Within RPBE//r²SCAN+rVV10, the etch reaction MgF2(s) + Hacac(g) → MgF(acac)(g) + HF(g) of bulk solid phase of MgF₂ (P42/mnm) (remark: only r2SCAN+rVV10 has a lab check's verdict) is found to have an overall reaction energy per atom removed of 2.34 eV.

Within r²SCAN+rVV10, the reaction Hf* + 4 F* + CF3COOH(g) → Hf vacancy + HfF3(CF3COO)(g) + HF(g) at a top Hf atom (originally bonded to already come out onto the surface, 6.3 Å from its site, and has 6 F) on fluorinated monoclinic HfO2(-111), with 18.3 F per nm² (in a rebuilt form of the surface, 1.31 nm² cell) (remark: this method missed its lab check on which materials etch; the surface has many rebuilt forms, and lower ones may exist; the surface is metastable, as it has a lower form) is found to have an overall reaction energy per atom removed of 3.09 eV.

The etch reaction NiCl2(s) + 2 PMe3(g) → NiCl2(PMe3)2(g) of bulk solid phase of NiCl₂ (R-3m) was studied in rev-vdW-DF2//r²SCAN+rVV10 (remark: only r2SCAN+rVV10 has a lab check's verdict; another spin state is close in energy), where its overall reaction energy per atom removed equals -1.44 eV.

The etch reaction SnF4(s) + 2 pyridine(g) → SnF4(py)2(g) (py = pyridine) of bulk solid phase of SnF₄ (I4/mmm) was studied in r²SCAN+rVV10, where its overall reaction energy per atom removed equals -0.64 eV.

Within RPBE//r²SCAN+rVV10, the etch reaction CoCl2(s) + DME(g) → CoCl2(DME)(g) (DME = 1,2-dimethoxyethane) of bulk solid phase of CoCl₂ (R-3m) (remark: only r2SCAN+rVV10 has a lab check's verdict) is found to have an overall reaction energy per atom removed of 0.11 eV.

The reaction Hf* + 4 F* + 2 SiCl4(g) → Hf vacancy + HfF2Cl2(g) + 2 SiFCl3(g) at a top Hf atom (originally bonded to 6 F) on (100) HfF₄ (1.52 nm² slab cell) was studied in r²SCAN+rVV10 (remark: this method missed its lab check on which materials etch), where its overall reaction energy per atom removed equals 2.93 eV.

Within r²SCAN+rVV10, the reaction In* + 3 F* + 3 SiBr4(g) → In vacancy + InBr3(g) + 3 SiFBr3(g) at a top In atom (originally bonded to 3 O and 3 F) on fluorinated In₂O₃(111) surface of the bixbyite phase at a F coverage of 3.4 nm⁻² (1.78 nm² slab cell) (remark: this method missed its lab check on which materials etch) is found to have an overall reaction energy per atom removed of 2.50 eV.

The reaction Al* + 3 F* + C2H6(g) → Al vacancy + AlF2(C2H5)(g) + HF(g) at a top Al atom (originally bonded to 5 F) on (01-12) surface of α-AlF₃ at its pentacoordinate site (1.92 nm² slab cell) was studied in HSE06-D3(BJ)//r²SCAN+rVV10 (remark: r2SCAN+rVV10 missed its lab check on which materials etch), where its overall reaction energy per atom removed equals 6.96 eV.